Compound  Symmetry  Theory  Remark  Magnetic moment [μ_B/atom]
trigonal SmAgZnP2  P3m1  HSE06  4f moments left out  0.00
SrRh3P2  C2/m  r²SCAN  -  0.00
tetragonal intermetallic Ti<sub>5</sub>AlPb<sub>2</sub>  #140  r²SCAN  the magnetic order is undecided  0.00
Y2Cu2In  P4/mbm  r²SCAN  -  0.00